According to PBEsol+DMFT at 600 K, paramagnetic, cubic perovskite RbPdF3 (double counting: following, kelvin: 600) has a paramagnet's gap by DMFT of 3.5 eV and a paramagnet's largest lasting local moment along one axis by DMFT of 1.8 μB.
At the PBEsol+DMFT at 600 K, paramagnetic level, Ti6HCl12 (R-3) (double counting: following, kelvin: 600) shows a paramagnet's gap by DMFT of 0.0 eV, a mass enhancement by DMFT of 1.4, an electronic heat capacity coefficient γ by DMFT, per formula unit of 87.1 mJ/(mol K²), a paramagnet's largest lasting local moment along one axis by DMFT of 0.4 μB and a largest instantaneous local moment along one axis by DMFT of 1.51 μB.
At the PBEsol+DMFT at 600 K with a fixed double counting, paramagnetic level, inverse Heusler Ti2MnAl (double counting: fixed, kelvin: 600) shows a paramagnet's gap by DMFT of 0.0 eV, a paramagnet's largest lasting local moment along one axis by DMFT of 0.6 μB and a largest instantaneous local moment along one axis by DMFT of 2.26 μB.
At the PBEsol+DMFT at 600 K, paramagnetic level, AgMnF3 (R-3c) (double counting: following, kelvin: 600) shows a paramagnet's gap by DMFT of 2.6 eV, a paramagnet's largest lasting local moment along one axis by DMFT of 4.9 μB and a largest instantaneous local moment along one axis by DMFT of 4.92 μB.
At the PBEsol+DMFT at 600 K, paramagnetic level, K2CoPdF6 (P-1) (double counting: following, kelvin: 600) shows a paramagnet's gap by DMFT of 4.0 eV, a paramagnet's largest lasting local moment along one axis by DMFT of 2.9 μB and a largest instantaneous local moment along one axis by DMFT of 2.93 μB.
At the PBEsol+DMFT at 600 K with a fixed double counting, paramagnetic level, LuCo5Pt4 (I4/mmm, #139) (double counting: fixed, kelvin: 600) shows a paramagnet's gap by DMFT of 0.0 eV, a mass enhancement by DMFT of 3.8, an electronic heat capacity coefficient γ by DMFT, per formula unit of 270.8 mJ/(mol K²), a paramagnet's largest lasting local moment along one axis by DMFT of 1.4 μB and a largest instantaneous local moment along one axis by DMFT of 1.82 μB.
At the PBEsol+DMFT at 600 K with a fixed double counting, paramagnetic level, ullmannite-type NiSbSe shows a paramagnet's gap by DMFT of 0.0 eV, a mass enhancement by DMFT of 1.3, an electronic heat capacity coefficient γ by DMFT, per formula unit of 4.3 mJ/(mol K²), a largest instantaneous local moment along one axis by DMFT of 1.02 μB and a paramagnet's largest lasting local moment along one axis by DMFT of 0.1 μB.
According to PBEsol+DMFT at 600 K with a fixed double counting, paramagnetic, ScCrFeSi2 (Pbcm) has a paramagnet's gap by DMFT of 0.0 eV, a mass enhancement by DMFT of 1.5, an electronic heat capacity coefficient γ by DMFT, per formula unit of 8.5 mJ/(mol K²), an instantaneous local moment by DMFT of 2.12 μB and a lasting local moment by DMFT of 0.7 μB.